unterminated amorphous Al₂O₃, one impact of a neutral 50 eV Ar atom, normally incident, aimed 0.79 Å from O at depth 0.6 Å and 0.88 Å from Al at depth 1.2 Å, substrate temperature 0 K, depths relative to the highest substrate atom, negative above it by r2SCAN molecular dynamics (remark: one trajectory, not a mean; a learned potential made the glass) → distance from the projectile to the nearest atom at 0.8 fs 3.36 Å, distance from the projectile to the nearest atom at 5 fs 2.73 Å, distance from the projectile to the nearest atom at 9.2 fs 2.13 Å, distance from the projectile to the nearest atom at 13.4 fs 1.65 Å, distance from the projectile to the nearest atom at 19 fs 1.50 Å, distance from the projectile to the nearest atom at 20 fs 1.46 Å
adsorbate-free buckled-dimer Si(100)-p(2×2) surface, one impact of a neutral 75 eV Ar atom, 0° incidence, aimed 0.1 Å from the midpoint of the widest opening between the uppermost atoms, line of flight 2.00 Å from a Si atom lying 1.4 Å beneath the top and 0.10 Å from another Si atom lying 2.7 Å beneath the top, T_slab = 0 K, depths below the topmost host atom (negative above) by r2SCAN molecular dynamics (remark: one trajectory, not a mean) → distance from the projectile to the nearest atom at 22.2 fs 1.27 Å, distance from the projectile to the nearest atom at 23.1 fs 1.31 Å, distance from the projectile to the nearest atom at 141.1 fs 3.05 Å, distance from the projectile to the nearest atom at 290.4 fs 2.78 Å, distance from the projectile to the nearest atom at 494.4 fs 3.18 Å, distance from the projectile to the nearest atom at 623.4 fs 4.15 Å
monolayer of WS2, one impact of a neutral 5 eV H atom, incident along the normal, on a line that passes 0.49 Å from S at the top and 1.42 Å from W 1.6 Å below the top, slab at 0 K, depths below the host's highest atom, negative above it by r2SCAN molecular dynamics (remark: one trajectory, not a mean) → distance from the projectile to the nearest atom at 11.3 fs 1.87 Å, distance from the projectile to the nearest atom at 13.4 fs 1.61 Å, distance from the projectile to the nearest atom at 17.6 fs 1.61 Å, distance from the projectile to the nearest atom at 21.8 fs 2.39 Å, distance from the projectile to the nearest atom at 28 fs 2.52 Å, distance from the projectile to the nearest atom at 32.2 fs 3.11 Å
rearranged amorphous Si₃N₄ with F and NH, one impact of a neutral 25 eV Ne atom, normal incidence at 0 K, aimed 0.1 Å off the highest Si, the path missing an F 0.6 Å above the top by 0.69 Å and an Si 0.8 Å below the top by 0.10 Å, z measured downward from the host's highest atom, negative above it by r2SCAN molecular dynamics (remark: one trajectory, not a mean; a learned potential made the glass) → distance from the projectile to the nearest atom at 0.8 fs 2.82 Å, distance from the projectile to the nearest atom at 5 fs 2.20 Å, distance from the projectile to the nearest atom at 9.3 fs 1.61 Å, distance from the projectile to the nearest atom at 13.2 fs 1.34 Å, distance from the projectile to the nearest atom at 15.8 fs 1.47 Å, distance from the projectile to the nearest atom at 22.7 fs 2.05 Å
self-standing graphene sheet, one impact of a neutral 50 eV Ar atom, normal incidence, aimed 0.1 Å from the center of the widest gap in the top layer, impact parameters 1.32 and 1.36 Å to two top-layer C atoms, slab temperature 0 K, depth measured from the topmost host atom (negative above it) by r2SCAN molecular dynamics (remark: one trajectory, not a mean) → distance from the projectile to the nearest atom at 41.2 fs 2.45 Å, distance from the projectile to the nearest atom at 81.8 fs 2.85 Å, distance from the projectile to the nearest atom at 115.4 fs 2.78 Å, distance from the projectile to the nearest atom at 137.8 fs 2.87 Å, distance from the projectile to the nearest atom at 158.7 fs 3.30 Å, distance from the projectile to the nearest atom at 178.9 fs 3.47 Å
(101) face of α-cristobalite SiO₂ carrying 2.4 OTMS and 2.4 OH per nm², one impact of a neutral 25 eV Ar atom, incidence along the normal, b = 0.87 Å to H at height 2.2 Å above the top and b = 1.28 Å to C at height 1.2 Å above the top, aimed 0.1 Å from the highest Si atom, slab at 0 K, depths referenced to the host's highest atom, positive below, negative above by r2SCAN molecular dynamics (remark: one trajectory, not a mean) → distance from the projectile to the nearest atom at 40.6 fs 1.64 Å, distance from the projectile to the nearest atom at 46.2 fs 1.81 Å, distance from the projectile to the nearest atom at 96.6 fs 3.21 Å, distance from the projectile to the nearest atom at 142.1 fs 3.32 Å, distance from the projectile to the nearest atom at 164.7 fs 3.09 Å, distance from the projectile to the nearest atom at 210.4 fs 3.03 Å
initially clean W(110) carrying 14.2 F per square nanometre, one impact of a neutral 25 eV Ar atom, incident along the normal, aimed at a point 0.1 Å from the middle of the widest gap between the top atoms, on a line that passes 1.92 Å from F 1.6 Å above the top and 1.74 Å from F 1.2 Å above the top, slab at 0 K, depths below the host's highest atom, negative above it by r2SCAN molecular dynamics (remark: one trajectory, not a mean) → distance from the projectile to the nearest atom at 40.9 fs 2.00 Å, distance from the projectile to the nearest atom at 51.5 fs 2.12 Å, distance from the projectile to the nearest atom at 61.9 fs 2.32 Å, distance from the projectile to the nearest atom at 71.9 fs 2.70 Å, distance from the projectile to the nearest atom at 81.7 fs 3.06 Å, distance from the projectile to the nearest atom at 91.6 fs 3.41 Å